Calculated properties

formula; space group; system; theory; remark; ¹⁷O A_iso [MHz]; ¹⁷O dipolar hyperfine coupling T (A∥ = a_iso + 2T) [MHz]
HfO2; Pca21; Zr on Hf's site next to interstitial O, charge +1, spin 1/2, about C1 symmetry, nucleus: O with 1 O at 1.31 Å, 1 Zr at 2.16 Å and 2 Hf at 2.19 to 2.84 Å, part of the defect, 1.31 Å from the atom with the most spin; r²SCAN on HSE06 geometries; "this charge is never the stable one; the electron may be partly the host's own; in a test radical the isotropic part was over 25% off the all-electron value"; -41.2; -57.7